At the PBEsol level, CoO (Cmc21) shows a cell parameter a of 3.106 Å, a lattice constant b of 5.098 Å, a cell length c of 5.293 Å, a calculated density of 5.939 g cm⁻³ and an average nearest-neighbour interatomic distance of 1.887 Å. Experimentally, CoO (fcc, Fm-3m) has a density of 6.45 g/cm³. According to PET-OMat-S (machine-learned potential), rhombohedral PtCoSi2Ge2 (R-3m) has a cell volume per atom of 15.7 Å^3/atom. At the BLYP level, BaSrTi2O6 (Fm-3m) (-1.5% uniaxial strain along [111]) shows a calculated VBM–CBM gap of 1.77 eV. In experiments on Ba0.5Sr0.5TiO3 (alloy, Pm-3m), the optical gap is 3.2 eV (film, spin-coated at 8000 rpm on Si, annealed at 850 C, Tauc plot from reflectance). According to PBEsol, orthorhombic Ti2NbHfO8 (Cmm2) (uniaxially strained by -1% along [100]) has a magnetic moment per atom of 0.07 μ_B/atom. According to PBEsol, monoclinic PtTa3Si4 (Pm) has a calculated density of 11.71 g cm⁻³, an average nearest-neighbour interatomic distance of 2.471 Å, a cell parameter a of 5.043 Å, a lattice constant b of 3.877 Å, a cell length c of 6.242 Å and a lattice angle β of the conventional cell of 98.83 °. At the PBE level, Ba2SrZr3O9 (Pmm2) shows a formation energy of -3.29 eV/atom. According to PBE, orthorhombic GaInSeTe (Fmmm) (+2.25% biaxial strain parallel to (001), zero out-of-plane strain) has a total energy per atom referenced to zero strain of 4.760 meV per atom and a mean biaxial stress (tension positive) of 1.232 GPa. According to PBEsol, tetragonal Mn2As (P4/nmm) (ferromagnetic (110) sheets with alternating magnetization) has a magnetic moment per atom of 0.43 μ_B/atom. According to r2SCAN, pyrochlore TaAgO3 (Fd-3m) (+2.4% biaxial strain parallel to (110), zero out-of-plane strain) has a mean biaxial stress (tension positive) of 7.310 GPa. According to PBE, Li2TaO2 (C2/m) has a D(E) averaged from about 0.4 eV below to about 0.4 eV above E_F of 0.169 states/eV per atom. According to PBE, Ti3Mn3Si8 (Pmm2) has a cell parameter a of 3.308 Å, a lattice constant b of 3.673 Å and a cell length c of 15.77 Å. At the LDA level, orthorhombic PdFeB2 (Pmc21) shows a cell volume per atom of 8.7 Å^3/atom. According to PBEsol, inverse perovskite BaLiF3 has a cell parameter a of 3.955 Å, a calculated density of 5.403 g cm⁻³, an average nearest-neighbour interatomic distance of 2.141 Å, a shortest bond length from F to its first coordination sphere of 1.977 Å and a longest F–neighbour distance in the first coordination sphere of 1.977 Å. In experiments on it, a = 3.996 Å (inverse cubic perovskite, X-ray powder diffraction) and the density is 5.2 g/cm³. According to PBE+D3(BJ), monoclinic Ga2In2Se3Te (Cm) (+1% equibiaxial strain in (100)) has a cell volume per atom of 28.6 Å^3/atom. At the PBEsol level, monoclinic BiSn2Ni3Cu (Cm) (uniaxially strained by +1% along [001]) shows a cell volume per atom of 16.9 Å^3/atom. At the PBE level, tetragonal Hf2GeSiO8 (I-4) (remark: doubtful) shows a hole effective mass (harmonic mean over directions) of 1.504 mₑ.